DFT results

GGA-PBEsol run on CaNb₂O₄ (calcium niobium oxide) in Cmm2, helium interstitial finished: binding energy of a single interstitial He atom = -0.49 eV, relaxation volume of one He interstitial = 2.0 Å^3, change in total magnetization of the cell upon insertion of one He atom = 0.00 μB
r2SCAN+rVV10 run on Mg₅InAl₉Te₂₀ (magnesium indium aluminum telluride) in P1 finished: volume = 32.4 Å³/atom